First-principles data

Task: estimate the SCAN result for a germanium dopant on a phosphorus site (GeP) (next to 3 B and 1 Ga) in GaB₂P₂Sb (P3m1) (site fraction 1/8) (remark: doubtful: it includes the strain energy of another functional's geometry).
Answer: substitutional energy 0.38 eV

Q: What does SevenNet-l3i5 (machine-learned potential) give for a scandium dopant on a calcium site (ScCa) in CaCu₃S₃ (R3̄) (site fraction 1/8)?
A: The substitutional energy is -0.36 eV.

Q: What does DFT-HSE06 give for a cesium dopant on a rubidium site (Cs_Rb) in Rb₂VF₄ (I4/mmm) (site fraction 1/8) (remark: doubtful: it includes the strain energy of another functional's geometry)?
A: The substitutional energy is 0.12 eV.

Q: What does DFT-HSE06 give for a cobalt dopant on a nickel site (CoNi) (10-fold site) in PtPd₃Ni₄Si₈ (Pm) (site fraction 1/8)?
A: The substitutional energy is 0.23 eV.

Task: estimate the SCAN+rVV10 result for Pt substituting for Mg in Mg2Si (Fm-3m) (1 in 16) (remark: doubtful).
Answer: substitutional energy 0.03 eV

Q: What does SevenNet-l3i5 (machine-learned potential) give for a tin dopant on an indium site (SnIn) in Pd₂InS₃ (P3̄m1) (site fraction 1/6)?
A: The substitutional energy is 0.08 eV.

Task: estimate the DFT-r2SCAN result for an antimony dopant on a phosphorus site (SbP) (9-fold site) in MgCo₆P₄ (P6̄m2) (site fraction 1/12).
Answer: substitutional energy 3.28 eV

Q: What does DFT-HSE06 give for a lead dopant on a germanium site (PbGe) in LaRh₆Ge₃As (P6̄m2) (site fraction 1/9)?
A: The substitutional energy is 1.87 eV.

Task: estimate the DFT-HSE06 result for an oxygen dopant on a nitrogen site (ON) (next to 6 Ti) in HfTi₂N₃ (P4/nmm) (site fraction 1/24) (remark: doubtful: it includes the strain energy of another functional's geometry).
Answer: substitutional energy -1.65 eV

Q: What does DFT-HSE06 give for a hafnium dopant on a calcium site (HfCa) in CaY₃ (P6₃/mmc) (site fraction 1/6) (remark: doubtful: it includes the strain energy of another functional's geometry)?
A: The substitutional energy is -0.38 eV.

Task: estimate the r²SCAN+D3(BJ)-ATM+SOC result for an iodine dopant on a tellurium site (ITe) in Y₄GeBi₂Te (P2/m) (site fraction 1/4) (remark: doubtful: it includes the strain energy of another functional's geometry).
Answer: substitutional energy 0.83 eV

Q: What does r²SCAN+rVV10 give for a lead dopant on a molybdenum site (PbMo) (site 2 of 2) in Zn₃Mo₂O₉ (P2₁/m) (site fraction 1/4) (remark: doubtful: it includes the strain energy of another functional's geometry)?
A: The substitutional energy is 9.26 eV.

Task: estimate the vdW-DF2 result for Sn substituting for Si (next to 4 Hf and 4 Si) in HfSi2 (C2/c) (1 in 20) (remark: doubtful: it includes the strain energy of another functional's geometry).
Answer: substitutional energy 0.97 eV

Q: What does DFT-r2SCAN give for a hafnium dopant on an yttrium site (HfY) (next to 3 S, 1 Se and 2 Si) in Y₄SiSeS₂ (P2/m) (site fraction 1/16)?
A: The substitutional energy is 1.72 eV.

Q: What does r²SCAN+SOC give for La substituting for Nb in D022 NbAl3 (I4/mmm) (1 in 9)?
A: The substitutional energy is 3.01 eV.

Q: What does TM give for a lead dopant on an arsenic site (PbAs) in luzonite (Cu₃AsS₄) (site fraction 1/4) (remark: doubtful: it includes the strain energy of another functional's geometry)?
A: The substitutional energy is 0.02 eV.

Q: What does DFT-HSE06 give for a mercury dopant on an aluminum site (HgAl) in GaAlPAs (Pmm2) (site fraction 1/8) (remark: doubtful: it includes the strain energy of another functional's geometry)?
A: The substitutional energy is 2.66 eV.

Q: What does DFT-r2SCAN give for a lead dopant on an antimony site (PbSb) (4-fold site) in Sr₂Ag₄BiSb₃ (P4̄m2) (site fraction 1/12) (remark: doubtful)?
A: The substitutional energy is 0.07 eV.

Task: estimate the DFT-PBEsol result for a tantalum dopant on a titanium site (TaTi) (next to 2 Al and 10 Ti) in Ti₈Al (I4/mmm) (site fraction 1/24).
Answer: substitutional energy 0.17 eV

Q: What does SOGGA give for a fluorine dopant on a carbon site (FC) in Ti₂AlC MAX phase (P6₃/mmc) (site fraction 1/8) (remark: doubtful: it includes the strain energy of another functional's geometry)?
A: The substitutional energy is -1.14 eV.

Q: What does DFT-PBEsol give for S substituting for O (5-fold site) in orthorhombic SrSnO3 (Pnma) (1 in 24)?
A: The substitutional energy is 3.66 eV.

Q: What does DFT-PBEsol give for a cadmium dopant on a gallium site (CdGa) in AgZn₂GaSe₄ (Pm) (site fraction 1/4)?
A: The substitutional energy is 0.17 eV.

Task: estimate the r²SCAN+SOC result for an indium dopant on a zinc site (InZn) (next to 4 Ag, 2 Al and 6 Zn) in Ag₂Zn₅Al (I4/mmm) (site fraction 1/20) (remark: doubtful: it includes the strain energy of another functional's geometry).
Answer: substitutional energy 0.50 eV

Q: What does DFT-r2SCAN give for an indium dopant on a zinc site (InZn) in LaPdZnGe₂ (I4̄m2) (site fraction 1/5)?
A: The substitutional energy is 0.50 eV.

Q: What does optB86b-vdW give for a niobium dopant on a vanadium site (Nb_V) in ZrV₄Mo (F4̄3m) (site fraction 1/16) (remark: doubtful: it includes the strain energy of another functional's geometry)?
A: The substitutional energy is 0.31 eV.

Task: estimate the DFT-PBEsol result for a copper dopant on a cadmium site (CuCd) in cadmium diarsenide (I4₁22) (site fraction 1/8).
Answer: substitutional energy 0.97 eV

Q: What does DFT-PBEsol give for a lead dopant on a tantalum site (PbTa) in TaMn₂Ge (P4/mmm) (site fraction 1/8)?
A: The substitutional energy is 3.29 eV.

Task: estimate the DFT-PBEsol result for Cr substituting for Fe (site 4 of 4) in Fe4Co5Ni7 (P2/m) (1 in 8) (remark: doubtful).
Answer: substitutional energy 0.51 eV

Q: What does DFT-PBEsol give for a titanium dopant on a niobium site (Ti_Nb) (site 1 of 5) in Nb₁₄VPt (P4/mmm) (site fraction 1/28)?
A: The substitutional energy is 0.01 eV.

Task: estimate the rSCAN result for a bismuth dopant on a mercury site (BiHg) (next to 1 S and 3 Se) in Cd₄Hg₂S₅Se (P3m1) (site fraction 1/6) (remark: doubtful: it includes the strain energy of another functional's geometry).
Answer: substitutional energy 1.03 eV

Task: estimate the DFT-HSE06 result for Sn substituting for As in Pt5GaAs (P4/mmm) (1 in 4).
Answer: substitutional energy 0.30 eV

Q: What does DFT-PBEsol give for Au substituting for Cu in chalcostibite CuSbS2 (Pnma) (1 in 8)?
A: The substitutional energy is 0.96 eV.